Calculated properties

We ran mTASK on a 2D sheet of MoWS$_3$Se and found that its calculated band gap is 1.90 eV.